the gas-phase abstraction SiH(N(CH3)2)3 + Br → SiH(N(CH2)(CH3))(N(CH3)2)2 + HBr was studied in collision-limit rate theory on ωB97M-V//ωB97X-D3(BJ) (remark: no saddle was found, and the real rate may be far lower), where its log10 per-collision reaction probability (upper bound, 100 °C, high-pressure limit) equals -1.0, its log10 per-collision reaction probability (upper bound, 200 °C, high-pressure limit) equals -0.5, its log10 per-collision reaction probability (upper bound, 300 °C, high-pressure limit) equals -0.2 and its log10 per-collision reaction probability (upper bound, 400 °C, high-pressure limit) equals -0.1.

the gas-phase ligand-exchange reaction TiH$_{3}$F + BH$_{3}$ → TiH$_{4}$ + BH$_{2}$F was studied in collision-limit rate theory on ωB97M-V//ωB97X-D3(BJ) (remark: not checked against measurements; no saddle was found, and the real rate may be far lower; the pair may be trapped as a complex), where its log10 per-collision reaction probability (upper bound, 100 °C, high-pressure limit) equals -13.1, its log10 per-collision reaction probability (upper bound, 200 °C, high-pressure limit) equals -10.4, its log10 per-collision reaction probability (upper bound, 300 °C, high-pressure limit) equals -8.6 and its log10 per-collision reaction probability (upper bound, 400 °C, high-pressure limit) equals -7.3.

the gas-phase ligand-exchange reaction Zr(CH$_{3}$)$_{2}$F$_{2}$ + Al(CH$_{3}$)$_{3}$ → Zr(CH$_{3}$)$_{3}$F + Al(CH$_{3}$)$_{2}$F was studied in collision-limit rate theory on ωB97M-V//ωB97X-D3(BJ) (remark: not checked against measurements; no saddle was found, and the real rate may be far lower), where its log10 per-collision reaction probability (upper bound, 100 °C, high-pressure limit) equals -4.3, its log10 per-collision reaction probability (upper bound, 200 °C, high-pressure limit) equals -3.3, its log10 per-collision reaction probability (upper bound, 300 °C, high-pressure limit) equals -2.6 and its log10 per-collision reaction probability (upper bound, 400 °C, high-pressure limit) equals -2.2.

Ir(Me-amd)(CO)₂ + HI → IrI(CO)₂ + HMe-amd (gas phase) (HMe-amd: N,N'-dimethylacetamidine, Me-amd: N,N'-dimethylacetamidinate) was studied in collision-limit rate theory on ωB97M-V//ωB97X-D3(BJ) (remark: this method missed its lab check on rates; no saddle was found, and the real rate may be far lower; the pair may be trapped as a complex; a second search found a slower path, over a saddle), where its log10 per-collision reaction probability (upper bound, 100 °C, high-pressure limit) equals -4.1, its log10 per-collision reaction probability (upper bound, 200 °C, high-pressure limit) equals -2.6, its log10 per-collision reaction probability (upper bound, 300 °C, high-pressure limit) equals -1.6 and its log10 per-collision reaction probability (upper bound, 400 °C, high-pressure limit) equals -0.9.

Within collision-limit rate theory on ωB97M-V//ωB97X-D3(BJ), the gas-phase formation of Mo(NH$_{2}$)$_{4}$ and HCl from Mo(NH$_{2}$)$_{3}$Cl and NH$_{3}$ by protonolysis (remark: this method missed its lab check on rates; no saddle was found, and the real rate may be far lower; needs a change of spin, so may be far slower) is found to have a log10 of an upper bound on the reaction probability per collision (100 °C, singlet path, high-pressure limit) of -13.8, a log10 of an upper bound on the reaction probability per collision (200 °C, singlet path, high-pressure limit) of -11.3, a log10 of an upper bound on the reaction probability per collision (300 °C, singlet path, high-pressure limit) of -9.7 and a log10 of an upper bound on the reaction probability per collision (400 °C, singlet path, high-pressure limit) of -8.5.

Within collision-limit rate theory on ωB97M-V//ωB97X-D3(BJ), the gas-phase protolysis SiH2I2 + HN(CH3)2 → SiH2IN(CH3)2 + HI (remark: this method missed its lab check on rates; no saddle was found, and the real rate may be far lower) is found to have a log10 per-collision reaction probability (upper bound, 100 °C, high-pressure limit) of -1.5, a log10 per-collision reaction probability (upper bound, 200 °C, high-pressure limit) of -1.4, a log10 per-collision reaction probability (upper bound, 300 °C, high-pressure limit) of -1.4 and a log10 per-collision reaction probability (upper bound, 400 °C, high-pressure limit) of -1.4.